Rb2CuInCl6 (rubidium copper indium chloride) (R3) by r²SCAN+rVV10 -> V/N 26.2 Å³/atom